{"compound": "K2MnCl6 (potassium manganese chloride)", "space_group": "Fm-3m", "method": "r²SCAN+U", "remark": "without LO-TO splitting", "top zone-centre optical mode [cm⁻¹]": 352}
{"compound": "ordered Mg0.5Cd0.5Se", "space_group": "I-42d", "method": "r²SCAN+rVV10 and r²SCAN", "effective e33 along the optimum direction [C m⁻²]": 0.27, "longitudinal piezoelectric d constant maximised over direction [pC/N]": 5.7, "highest shear-mode piezoelectric charge coefficient [pC/N]": 10.2, "magnitude of the piezoelectric charge constant under hydrostatic pressure [pC/N]": 0.0, "maximum longitudinal piezoelectric voltage coefficient g33* [mV m/N]": 78.7, "highest thickness coupling coefficient k_t² [%]": 1.2}
{"compound": "BaMg5Si3 (barium magnesium silicide)", "space_group": "Cmcm", "system": "holes", "method": "r²SCAN + spin-orbit coupling", "remark": "The undoped crystal's own electrons and holes change the coefficient by 10 μV/K or more up to 10¹⁹ per cm³ at 300 K, up to 10²⁰ at 600 K and up to 10²⁰ at 900 K, and the second set's often at heavier doping and lower temperature too. Those values, of which some even have their sign reversed, hang on the overlap, and on giving electrons and holes the same relaxation time. r2SCAN can close a real gap. HSE06 gives these bands a gap of 0.07 eV", "900 K Seebeck coefficient when doped to 1e+18 carriers per cubic centimeter [uV/K]": -7, "900 K Seebeck coefficient when doped to 1e+19 carriers per cubic centimeter [uV/K]": 0, "900 K Seebeck coefficient when doped to 1e+20 carriers per cubic centimeter [uV/K]": 62, "900 K Seebeck coefficient when doped to 1e+21 carriers per cubic centimeter [uV/K]": 88}
{"compound": "ordered Ca2Ge0.5Si0.5", "space_group": "R-3m", "system": "negative charge carriers (e⁻)", "method": "HSE06 + spin-orbit coupling", "maximum power factor divided by relaxation time at room temperature [×10¹⁰ W/(m K² s)]": 7.5, "maximum power factor divided by relaxation time at 600 K [×10¹⁰ W/(m K² s)]": 21, "maximum power factor divided by relaxation time at 900 K [×10¹⁰ W/(m K² s)]": 38}